| formula | symmetry | case | theory | result |
|---|---|---|---|---|
| Pb4Sn2S3Te3 | P3m1 | neutral Sn self-interstitial (Sn_i), 48-atom cell | GGA-PBEsol | theoretical gap between filled and empty levels 0.000 eV |
| BaMg2P2O8 | R-3 | - | HSE | lattice constant a 4.846 Å; lattice constant c 23.48 Å |
| SrZrPd2 | P4/mmm | neutral Zr monovacancy (V_Zr), 32-atom cell | r2SCAN+D3(BJ) | density of states within about 0.4 eV of the Fermi level 0.574 states/eV per atom |
| BaY2S3 | P-3m1 | - | BEEF-vdW | density of states within about 0.4 eV of the Fermi level 0.410 states/eV per atom |